1. gallium zinc oxide (amorphous, 5 Ga per 1 Zn), 60 Ga atoms, quenched sample no. 3, free of defects: r²SCAN with semicore states (remark: such values missed their lab check; a learned potential made the glass) mean absolute ⁷¹Ga quadrupolar coupling constant C_Q over all sites 19.3 MHz, magnitude of the ⁷¹Ga quadrupole coupling constant C_Q averaged over the 38 atoms with 4 O nearest neighbors 20.1 MHz, magnitude of the ⁷¹Ga quadrupole coupling constant C_Q averaged over the 20 atoms with 5 O nearest neighbors 18.4 MHz
2. amorphous In-Ga oxide (In:Ga = 1:5), 60 Ga atoms, defect-free, quenched sample 7: r²SCAN with semicore states (remark: such values missed their lab check; a learned potential made the glass) mean absolute ⁷¹Ga quadrupolar coupling constant C_Q over all sites 18.4 MHz, magnitude of the ⁷¹Ga quadrupole coupling constant C_Q averaged over the 26 atoms with 4 O nearest neighbors 19.7 MHz, magnitude of the ⁷¹Ga quadrupole coupling constant C_Q averaged over the 29 atoms with 5 O nearest neighbors 17.6 MHz, magnitude of the ⁷¹Ga quadrupole coupling constant C_Q averaged over the 5 atoms with 6 O nearest neighbors 15.5 MHz
3. gallium zinc oxide (amorphous, 1 Ga per 1 Zn), 36 Ga atoms, quenched sample no. 6, free of defects: LAK on r²SCAN geometries (remark: such values missed their lab check; a learned potential made the glass) mean absolute ⁷¹Ga quadrupolar coupling constant C_Q over all sites 15.0 MHz, magnitude of the ⁷¹Ga quadrupole coupling constant C_Q averaged over the 32 atoms with 4 O nearest neighbors 15.2 MHz, magnitude of the ⁷¹Ga quadrupole coupling constant C_Q averaged over the 4 atoms with 5 O nearest neighbors 13.6 MHz
4. indium gallium oxide (amorphous, 1 In per 1 Ga), 36 Ga atoms, quenched sample no. 5, free of defects: r²SCAN with semicore states (remark: such values missed their lab check; a learned potential made the glass) mean absolute ⁷¹Ga quadrupolar coupling constant C_Q over all sites 17.6 MHz, magnitude of the ⁷¹Ga quadrupole coupling constant C_Q averaged over the 23 atoms with 4 O nearest neighbors 19.0 MHz, magnitude of the ⁷¹Ga quadrupole coupling constant C_Q averaged over the 11 atoms with 5 O nearest neighbors 15.6 MHz
5. amorphous In-Ga-Zn oxide (In:Ga:Zn = 4:1:1), 12 Ga atoms, defect-free, quenched sample 5: LAK on r²SCAN geometries (remark: such values missed their lab check; a learned potential made the glass) mean absolute ⁷¹Ga quadrupolar coupling constant C_Q over all sites 14.2 MHz, magnitude of the ⁷¹Ga quadrupole coupling constant C_Q averaged over the 7 atoms with 4 O nearest neighbors 14.1 MHz, magnitude of the ⁷¹Ga quadrupole coupling constant C_Q averaged over the 5 atoms with 5 O nearest neighbors 14.4 MHz
6. indium gallium oxide (amorphous, 1 In per 2 Ga), 48 Ga atoms, quenched sample no. 6, free of defects: r²SCAN with semicore states (remark: such values missed their lab check; a learned potential made the glass) mean absolute ⁷¹Ga quadrupolar coupling constant C_Q over all sites 20.4 MHz, magnitude of the ⁷¹Ga quadrupole coupling constant C_Q averaged over the 33 atoms with 4 O nearest neighbors 21.0 MHz, magnitude of the ⁷¹Ga quadrupole coupling constant C_Q averaged over the 14 atoms with 5 O nearest neighbors 18.4 MHz
7. In-Ga-Zn oxide (amorphous, 3:2:1 metal atomic ratio), 24 Ga atoms, quenched sample no. 8, free of defects: r²SCAN with semicore states (remark: such values missed their lab check; a learned potential made the glass) mean absolute ⁷¹Ga quadrupolar coupling constant C_Q over all sites 16.0 MHz, magnitude of the ⁷¹Ga quadrupole coupling constant C_Q averaged over the 15 atoms with 4 O nearest neighbors 17.4 MHz, magnitude of the ⁷¹Ga quadrupole coupling constant C_Q averaged over the 9 atoms with 5 O nearest neighbors 13.6 MHz